When a Sn–Cr defect pair (Sn_{Si}–Cr_{i}) in Si (charge +1, spin 5/2, about C2v symmetry, nucleus: Si with 4 Si at 2.32 to 2.36 Å, 4.83 Å from the atom with the most spin, mean of 2 alike) is calculated with DD-PBE0 on HSE06 geometries, the atomic spin population (Voronoi partitioning) is 0.018 electrons.
When a Fe atom occupying a Zr lattice site in monoclinic ZrO2 (charge -2, spin 2, about C1 symmetry, nucleus: Fe with 6 O at 2.09 to 2.34 Å, part of the defect and with the most spin) is calculated with DD-PBE0 on HSE06 geometries, the atomic spin population (Voronoi partitioning) is 3.725 electrons.
When a Zr–F defect pair (Zr_{Si}–F_{i}) in alpha-quartz SiO2 (space group P3_221) (charge 0, spin 1/2, about C1 symmetry, nucleus: Si with 4 O at 1.61 Å, 3.32 Å from the atom with the most spin) is calculated with DD-PBE0 on HSE06 geometries, the atomic spin population (Voronoi partitioning) is -0.001 electrons.
When Cd on Ga's site next to Fe on Ga's site in wurtzite GaN (space group P63mc) (charge 0, spin 2, about C1 symmetry, nucleus: Cd with 4 N at 2.16 to 2.24 Å, part of the defect, 3.2 Å from the atom with the most spin) is calculated with HSE, the atomic spin population (Voronoi partitioning) is -0.011 electrons, the spin-up minus spin-down s occupation in the atom's PAW sphere is 0.008 electrons, the PAW-sphere p spin population of the atom is -0.006 electrons, the d-orbital spin population in the atom's PAW sphere is -0.015 electrons and the f-projected spin magnetization within the atom's PAW sphere is -0.001 electrons.
When Y on Hf's site next to a vacancy of O in HfO2 (space group Pca21) (charge 0, spin 1/2, on the O site with 3 Hf at a mean 2.10 Å, about C1 symmetry, nucleus: Hf with 7 O at 2.04 to 2.26 Å, 3.51 Å from the atom with the most spin) is calculated with HSE (remark: the electron may be partly the host's own), the atomic spin population (Voronoi partitioning) is 0.005 electrons, the spin-up minus spin-down s occupation in the atom's PAW sphere is 0.001 electrons and the d-orbital spin population in the atom's PAW sphere is 0.004 electrons.
We ran HSE on a Hf atom occupying an Al lattice site in theta-Al2O3 (charge 0, spin 1/2, on the Al site with 6 O at a mean 1.93 Å, about Cs symmetry, nucleus: Hf with 6 O at 2.04 to 2.25 Å, part of the defect and with the most spin) and found that its atomic spin population (Voronoi partitioning) is 0.432 electrons, its spin-up minus spin-down s occupation in the atom's PAW sphere is 0.009 electrons, its PAW-sphere p spin population of the atom is 0.006 electrons and its d-orbital spin population in the atom's PAW sphere is 0.342 electrons.
We ran r2SCAN on HSE06 geometries on B on Ga's site next to a vacancy of As in zinc-blende GaAs (space group F-43m) (charge 0, spin 1/2, about Cs symmetry, nucleus: Ga with 4 As at 2.45 to 2.49 Å, 3.92 Å from the atom with the most spin, mean of 2 alike) (remark: this charge is never the stable one) and found that its atomic spin population (Voronoi partitioning) is 0.006 electrons.
We ran r2SCAN on HSE06 geometries on an Al–Mg defect pair (Al_{C}–Mg_{C}) in C (space group Fd-3m) (charge +1, spin 1, about C3v symmetry, nucleus: C with 4 C at 1.53 to 1.55 Å, 2.38 Å from the atom with the most spin, mean of 3 alike) and found that its atomic spin population (Voronoi partitioning) is 0.033 electrons.
We ran HSE on a P–P defect pair (P_{Si}–P_{Si}) in HfSiO4 (space group I4_1/amd) (charge +1, spin 1/2, about C1 symmetry, nucleus: P with 4 O at 1.60 to 1.68 Å, part of the defect and with the most spin) (remark: this charge is never the stable one) and found that its atomic spin population (Voronoi partitioning) is 0.480 electrons, its spin-up minus spin-down s occupation in the atom's PAW sphere is 0.132 electrons, its PAW-sphere p spin population of the atom is 0.164 electrons and its d-orbital spin population in the atom's PAW sphere is 0.045 electrons.
When Ag on Ge's site in diamond-cubic Ge (space group Fd-3m) (at the measured lattice, charge -2, spin 1/2, about Cs symmetry, nucleus: Ge with 3 Ge at 2.43 to 2.45 Å and 1 Ag at 2.48 Å, with the most spin) is calculated with DD-PBE0 on HSE06 geometries (remark: probably depends on the cell's size; sensitive to the k-mesh), the atomic spin population (Voronoi partitioning) is 0.188 electrons.
We ran PBEsol on HSE06 geometries on a N–N defect pair (N_{O}–N_{O}) in cubic Y2O3 (space group Ia-3) (charge -1, spin 1/2, about C2 symmetry, nucleus: Y with 5 O at 2.25 to 2.35 Å and 1 N at 2.35 Å, 2.35 Å from the atom with the most spin, mean of 2 alike) (remark: this charge is never the stable one) and found that its atomic spin population (Voronoi partitioning) is 0.027 electrons.
We ran r2SCAN on HSE06 geometries on a W–O defect pair (W_{Hf}–O_{i}) in ordered Hf0.5Zr0.5O2 (space group Pc) (polar orthorhombic phase, Hf and Zr in alternate (001) planes, charge -2, spin 1, about C1 symmetry, nucleus: Hf with 8 O at 2.07 to 2.35 Å, 3.5 Å from the atom with the most spin) and found that its atomic spin population (Voronoi partitioning) is 0.010 electrons.